{"compound": "amorphous Si-O-C network in which 9% of the atoms are C and none are H (model stoichiometry Si42C10O64)", "system": "one Kr atom, at rest in the deepest energy well of a single cell, centered 3.57 Å from the closest atom of the undisturbed matrix, with a closest contact of 3.57 Å between Kr and O", "method": "r²SCAN+rVV10", "remark": "the glass is a bond-switching model", "harmonic wavenumber of the guest with the glass held still (highest mode) [cm-1]": 40, "harmonic wavenumber of the guest with the glass held still (2nd highest mode) [cm-1]": 30, "harmonic wavenumber of the guest with the glass held still (3rd highest mode) [cm-1]": 20}
{"compound": "clean (110)-oriented GaP surface", "system": "reaction As (adatom) + P (top layer) → As (top layer) + P (adatom) (an adatom's exchange into the top layer), lateral cell area of 1.25 nm²", "method": "transition-state theory on r²SCAN+rVV10", "remark": "not checked against measurements; a lower path may exist", "log10 of the rate constant of crossing the barrier in s⁻¹ (400 °C)": 3.8, "log10 of the rate constant of crossing the barrier in s⁻¹ (550 °C)": 5.4, "log10 of the rate constant of crossing the barrier in s⁻¹ (700 °C)": 6.5}
{"compound": "clean (100) surface of silicon with p(2×2) ordering of buckled dimers", "system": "C atom (in C2H6Al; bonded to 3 H and Al; one of 2 alike) of reacted AlMe3 (split into C2H6Al (on Si) and CH3 (on Si)), θ = 0.85 nm⁻²", "method": "PBEsol ΔSCF on r²SCAN+rVV10 geometries", "remark": "its lab check passed, but had no case like this; other products may be lower", "core-level C 1s binding energy (from the vacuum level of the adsorbate-free surface, calibrated to one measured line) [eV]": 288.15}
{"compound": "the gas-phase dissociative electron attachment e⁻ + AlH(SH) → Al(SH)⁻ + H", "method": "ωB97M-V//ωB97X-D3(BJ)", "remark": "not checked against measurements", "thermochemical threshold energy at 0 K [eV]": 1.47}
{"compound": "aqueous conversion of [RuF(OH)(H2O)4]²⁺ (octahedral, triplet) to [RuF(OH)(H2O)4]²⁺ (octahedral, singlet)", "method": "LC-ωPBE-D3(BJ)/SMD//B3LYP-D4 with no outer waters", "remark": "not checked against measurements", "standard Gibbs energy change at 25 °C [kJ/mol]": 44.4}
{"compound": "bare NiAl(110) vs. a-HfO2, σ(OH) = 6.7 nm⁻²", "system": "initial uptake of MoO2Cl2 with no inhibitor, under 10 Pa of precursor", "method": "transition-state theory on r²SCAN+rVV10 (no better than guessing on published processes)", "remark": "this method missed its lab check on sticking probabilities; first steps on ideal surfaces, not a film's selectivity; one patch of a glass that a learned potential made; this approach missed its lab check on selectivity; uptake on NiAl(110) may be too high", "log10 of the uptake rate on NiAl(110) over that on HfO2 (250 °C)": 0.0, "log10 of the uptake rate on NiAl(110) over that on HfO2 (400 °C)": 0.0}
{"compound": "first intermediate in the aqueous cleavage of the Ge-O bond of Ge(OH)3-OGeH3 (a cluster model of GeO2) by HF with H3O⁺", "system": "3 further explicit waters, etchant at 1 mol/L, its parts already together, associative path; at this point: adduct", "method": "B3LYP-D4/C-PCM", "Ge-O distance (bond to the leaving group) [Å]": 1.782, "Ge-F distance (new bond) [Å]": 1.860, "angle between the new bond and the bond to the leaving group [degrees]": 93}
{"compound": "amorphous InGaZnO_x (In/Ga/Zn molar ratio 1/1/2)", "system": "O atom (bonded to 2 In and 2 Zn; 2.62 Å from the defect) at an O vacancy holding two H (charge +2; as one H on metal and a hydroxyl; the missing O was bonded to 3 In and 1 Zn; nearest metals Zn at 1.9 Å, In at 2.0 Å, In at 2.3 Å, In at 2.9 Å and Zn at 3.7 Å)", "method": "LAK on r²SCAN geometries", "remark": "such values missed their lab check; a learned potential made the glass", "quadrupole coupling C_Q of ¹⁷O [MHz]": 2.60}
{"compound": "gas-phase dissociation Co(CO)(NO)(SMe2) → Co(CO)(NO) + Me2S", "method": "PBE0-D3(BJ)//ωB97X-D3(BJ)", "remark": "not checked against measurements", "bond dissociation energy at 0 K [eV]": 1.26}
{"compound": "gas-phase dissociative ionization e⁻ + Si(SiMe3)F3 → Si(SiMe3)F2 + F⁺ + 2 e⁻", "method": "ωB97M-V//ωB97X-D3(BJ)", "remark": "not checked against measurements", "thermochemical threshold energy at 0 K [eV]": 24.27}
{"compound": "free-standing α-Al2O3(10-10) slab (corundum, R-3c) with 12 cation layers", "system": "indexed using lattice constants 4.8 × 4.8 × 13.0 Å, uncoated, variable-cell relaxation in plane, as-cut area basis", "method": "r²SCAN on r²SCAN+rVV10 geometries", "remark": "not checked against measurements", "surface energy (mean of both faces) [J/m2]": 2.37, "energy relative to the bulk α (corundum, R-3c) phase [meV per cation]": 380.0, "magnitude of the difference between its faces' vacuum levels [eV]": 0.00}
{"compound": "cubic Ni", "space_group": "Fm-3m", "system": "substitutional Ti on the Ni site at the 1/2⟨110⟩ edge dislocation, Burgers vector b = 1/2⟨110⟩, ξ = ⟨112⟩, glide on (111), linear defect density of 1 per 8.7 Å", "method": "r²SCAN on RPBE geometries", "remark": "this method missed its lab check", "binding energy to the dislocation (positive if they attract) [eV]": 0.43}